At the r²SCAN level, Si on Sr's site in cubic SrTiO3 in Pm-3m (remark: the perfect host is probably unstable at 0 K) shows a nearest-neighbour Si–O distance, charge state +2 of 1.64 Å, an off-center displacement of Si (charge state +2) of 1.32 Å, a nearest-neighbour Si–O distance, charge state 0 of 1.81 Å and an off-center displacement of Si (charge state 0) of 0.93 Å.

According to HSE06, Si_{O} in tungstic oxide in P2_1/c, no. 14 (on the 4e site with 2 W neighbours at a mean 1.97 Å) (remark: this charge state isn't settled) has a nearest-neighbour Si–O distance, charge state +4 of 1.62 Å, an off-center displacement of Si (charge state +4) of 1.47 Å, a nearest-neighbour Si–O distance, charge state +3 of 1.62 Å and an off-center displacement of Si (charge state +3) of 1.42 Å.

According to HSE06, Si_{Y} in C-type yttrium(III) oxide (on the 24d site with 6 O neighbours at a mean 2.28 Å) (remark: this charge state isn't settled) has a nearest-neighbour Si–O distance, charge state +1 of 1.69 Å, an off-center displacement of Si (charge state +1) of 0.35 Å, a nearest-neighbour Si–O distance, charge state -2 of 1.72 Å and an off-center displacement of Si (charge state -2) of 1.10 Å.

According to DD-RSH-CAM, Si_{Ta} in B-tantalum(V) oxide in C2/c, no. 15 has a nearest-neighbour Si–O distance, charge state +3 of 1.61 Å, an off-center displacement of Si (charge state +3) of 1.64 Å, a nearest-neighbour Si–O distance, charge state -1 of 1.71 Å and an off-center displacement of Si (charge state -1) of 0.15 Å.

At the r²SCAN level, Si_{Sc} in cubic scandium(III) oxide (on the 24d site with 6 O neighbours at a mean 2.12 Å) shows a nearest-neighbour Si–O distance, charge state +1 of 1.69 Å, an off-center displacement of Si (charge state +1) of 0.29 Å, a nearest-neighbour Si–O distance, charge state -1 of 1.67 Å and an off-center displacement of Si (charge state -1) of 1.27 Å.

At the HSE06 level, Si_{Hf} in ferroelectric orthorhombic hafnium dioxide (remark: this charge state isn't settled) shows a nearest-neighbour Si–O distance, charge state +4 of 1.69 Å, an off-center displacement of Si (charge state +4) of 0.71 Å, a nearest-neighbour Si–O distance, charge state +2 of 1.72 Å, an off-center displacement of Si (charge state +2) of 0.38 Å, a nearest-neighbour Si–O distance, charge state 0 of 1.75 Å and an off-center displacement of Si (charge state 0) of 0.27 Å.

According to DD-RSH-CAM, Si_{Sn} in alpha-tin(II) oxide (remark: this charge state isn't settled) has a nearest-neighbour Si–O distance, charge state +2 of 1.67 Å, an off-center displacement of Si (charge state +2) of 1.25 Å, a nearest-neighbour Si–O distance, charge state 0 of 1.71 Å and an off-center displacement of Si (charge state 0) of 0.46 Å.

According to HSE06, Si_{Al} in yttrium aluminum garnet (Y3Al5O12) (on the 24d site with 4 O neighbours at a mean 1.77 Å) has a nearest-neighbour Si–O distance, charge state +1 of 1.64 Å, an off-center displacement of Si (charge state +1) of 0.00 Å, a nearest-neighbour Si–O distance, charge state 0 of 1.64 Å and an off-center displacement of Si (charge state 0) of 0.02 Å.

At the DD-RSH-CAM level, Si_{i} in cubic cerium(IV) oxide (remark: this charge state isn't settled) shows a nearest-neighbour Si–O distance, charge state +4 of 1.63 Å, a nearest-neighbour Si–O distance, charge state +3 of 1.63 Å and a nearest-neighbour Si–O distance, charge state +2 of 1.60 Å.

According to r²SCAN, Si_{Al} in α-aluminium oxide (remark: this charge state isn't settled) has a nearest-neighbour Si–O distance, charge state 0 of 1.73 Å, an off-center displacement of Si (charge state 0) of 0.25 Å, a nearest-neighbour Si–O distance, charge state -1 of 1.98 Å and an off-center displacement of Si (charge state -1) of 0.27 Å.

At the r²SCAN level, Si_{O} in ordered Hf0.5Zr0.5O2 in P2_1, no. 4 (an ordered alloy, on the 2a site with 2 Zr + 1 Hf + 1 O neighbours at a mean 2.21 Å) shows a nearest-neighbour Si–O distance, charge state +6 of 1.77 Å, an off-center displacement of Si (charge state +6) of 2.35 Å, a nearest-neighbour Si–O distance, charge state +2 of 1.73 Å, an off-center displacement of Si (charge state +2) of 1.12 Å, a nearest-neighbour Si–O distance, charge state +1 of 1.83 Å and an off-center displacement of Si (charge state +1) of 1.04 Å.

At the HSE06 level, Si_{Zr} in zirconium oxide in Pca2_1, no. 29 (remark: this charge state isn't settled) shows a nearest-neighbour Si–O distance, charge state +4 of 1.70 Å, an off-center displacement of Si (charge state +4) of 0.73 Å, a nearest-neighbour Si–O distance, charge state +2 of 1.67 Å, an off-center displacement of Si (charge state +2) of 0.24 Å, a nearest-neighbour Si–O distance, charge state 0 of 1.74 Å and an off-center displacement of Si (charge state 0) of 0.27 Å.

According to HSE06, Si on F's site in rhombohedral YOF in R-3m (remark: this charge state isn't settled) has a nearest-neighbour Si–O distance, charge state +5 of 1.70 Å, an off-center displacement of Si (charge state +5) of 2.02 Å, a nearest-neighbour Si–O distance, charge state +3 of 1.70 Å, an off-center displacement of Si (charge state +3) of 2.35 Å, a nearest-neighbour Si–O distance, charge state 0 of 1.81 Å and an off-center displacement of Si (charge state 0) of 1.74 Å.

According to r²SCAN, interstitial Si in anatase TiO2 in I41/amd has a nearest-neighbour Si–O distance, charge state +4 of 1.68 Å.

According to HSE06, Si_{i} in ferroelectric lithium metatantalate (remark: the guest may have taken a host atom's site; this charge state isn't settled) has a nearest-neighbour Si–O distance, charge state +4 of 1.78 Å.

According to DD-RSH-CAM, Si_{Ti} in tetragonal lead titanium oxide (remark: this charge state isn't settled) has a nearest-neighbour Si–O distance, charge state +2 of 1.62 Å, an off-center displacement of Si (charge state +2) of 0.02 Å, a nearest-neighbour Si–O distance, charge state 0 of 1.62 Å and an off-center displacement of Si (charge state 0) of 0.04 Å.

At the r²SCAN level, Si on O's site in α-TeO2 in P41212 (remark: this charge state isn't settled) shows a nearest-neighbour Si–O distance, charge state -1 of 1.61 Å and an off-center displacement of Si (charge state -1) of 1.90 Å.

At the DD-RSH-CAM level, Si_{O} in α-quartz germanium oxide in P3_121, no. 152 (remark: this charge state isn't settled) shows a nearest-neighbour Si–O distance, charge state +4 of 1.57 Å, an off-center displacement of Si (charge state +4) of 1.61 Å, a nearest-neighbour Si–O distance, charge state +3 of 1.58 Å, an off-center displacement of Si (charge state +3) of 1.52 Å, a nearest-neighbour Si–O distance, charge state +2 of 1.56 Å and an off-center displacement of Si (charge state +2) of 2.33 Å.

According to DD-RSH-CAM, Si on La's site in cubic La2O3 in Ia-3 (on the 24d site with 6 O neighbours at a mean 2.45 Å) (remark: this charge state isn't settled) has a nearest-neighbour Si–O distance, charge state +1 of 1.66 Å, an off-center displacement of Si (charge state +1) of 0.39 Å, a nearest-neighbour Si–O distance, charge state -1 of 1.72 Å and an off-center displacement of Si (charge state -1) of 0.82 Å.

At the HSE06 level, Si_{O} in c-indium sesquioxide (remark: this charge state isn't settled) shows a nearest-neighbour Si–O distance, charge state +6 of 1.62 Å, an off-center displacement of Si (charge state +6) of 1.95 Å, a nearest-neighbour Si–O distance, charge state +5 of 1.62 Å, an off-center displacement of Si (charge state +5) of 1.96 Å, a nearest-neighbour Si–O distance, charge state +4 of 1.62 Å and an off-center displacement of Si (charge state +4) of 2.67 Å.

According to HSE06, Si on O's site in ferroelectric LiNbO3 in R3c has a nearest-neighbour Si–O distance, charge state +6 of 1.78 Å, an off-center displacement of Si (charge state +6) of 3.26 Å, a nearest-neighbour Si–O distance, charge state +4 of 1.79 Å, an off-center displacement of Si (charge state +4) of 2.09 Å, a nearest-neighbour Si–O distance, charge state +2 of 1.67 Å and an off-center displacement of Si (charge state +2) of 1.55 Å.

At the DD-RSH-CAM level, Si_{i} in B-niobia in C2/c, no. 15 (remark: this charge state isn't settled) shows a nearest-neighbour Si–O distance, charge state +4 of 1.75 Å, a nearest-neighbour Si–O distance, charge state +3 of 1.73 Å and a nearest-neighbour Si–O distance, charge state +2 of 1.72 Å.

At the HSE06 level, interstitial Si in Dy2O3 in Ia-3 shows a nearest-neighbour Si–O distance, charge state +4 of 1.63 Å, a nearest-neighbour Si–O distance, charge state +2 of 1.71 Å and a nearest-neighbour Si–O distance, charge state 0 of 1.73 Å.

At the DD-RSH-CAM level, Si_{Ti} in lead zirconate titanate 50/50 in R3m, no. 160 (remark: this charge state isn't settled) shows a nearest-neighbour Si–O distance, charge state +4 of 1.62 Å, an off-center displacement of Si (charge state +4) of 0.66 Å, a nearest-neighbour Si–O distance, charge state +3 of 1.63 Å, an off-center displacement of Si (charge state +3) of 0.68 Å, a nearest-neighbour Si–O distance, charge state 0 of 1.78 Å and an off-center displacement of Si (charge state 0) of 0.10 Å.

According to r²SCAN, Si on Zn's site in Zn2SnO4 in P4122 (on the 4c site with 4 O neighbours at a mean 1.99 Å) has a nearest-neighbour Si–O distance, charge state +2 of 1.66 Å and an off-center displacement of Si (charge state +2) of 0.02 Å.

At the r²SCAN level, Si_{Ga} in beta-gallia in C2/m, no. 12 (on the 4i site with 4 O neighbours at a mean 1.85 Å) shows a nearest-neighbour Si–O distance, charge state +1 of 1.65 Å and an off-center displacement of Si (charge state +1) of 0.02 Å.

At the DD-RSH-CAM level, Si_{i} in IGZO in R3m, no. 160 (remark: this charge state isn't settled) shows a nearest-neighbour Si–O distance, charge state +2 of 1.69 Å.